W growth on W(110) by thermal ALD, half-cycle A: WO2Cl2, half-cycle B: HCHO, doses: 10 Pa for 2 s then 100 Pa for 10 s, with 5 s purges | a mean-field microkinetic model on optB88-vdW//rev-vdW-DF2 (worse than guessing on published processes) (remark: this model missed its lab check; saturation is unsure, as dense layers rebuild the surface; no growth of W, with solid C favoured; that may be false, as this functional puts deposition too far uphill) | net growth per cycle (GPC) of W at 100 °C: 0.00 atoms/nm²